DFT results

## LiZrIrGe (F-43m, #216)
RPA@r²SCAN results
formation energy from the elements: -0.78 eV/atom

## PbMgZn2Se2Te2 (Cm, #8)
DFT (PBEsol) results
formation energy from the elements: -0.56 eV/atom

## Ga3Al2N4P (Cm)
WC results
remark: doubtful: it includes the strain energy of another functional's geometry
formation energy from the elements: -0.71 eV/atom

## Nb3Ru4Ag (I4/mmm)
optB88-vdW results
formation energy from the elements: -0.12 eV/atom

## LaTiGaGe2 (I-4m2, #119)
r2SCAN meta-GGA results
formation energy from the elements: -0.64 eV/atom

## Ta2ZrV2N5 (P3m1, #156)
HSE06 hybrid DFT results
formation energy from the elements: -1.21 eV/atom

## Ag3SF (R3)
r2SCAN meta-GGA results
formation energy from the elements: -0.54 eV/atom

## TiW2CN2 (P3m1, #156)
LAK results
remark: doubtful: it includes the strain energy of another functional's geometry
formation energy from the elements: -0.58 eV/atom

## BaAu3Si (R3m, #160)
r²SCAN+D4 results
remark: doubtful: it includes the strain energy of another functional's geometry
formation energy from the elements: -0.60 eV/atom

## YScCu6 (P4/mmm, #123)
r2SCAN meta-GGA results
formation energy from the elements: -0.10 eV/atom

## AuCu4Ag (F-43m)
DFT (PBEsol) results
formation energy from the elements: 0.03 eV/atom

## MgScZr2N (P4/mmm)
DFT-LDA results
formation energy from the elements: -0.95 eV/atom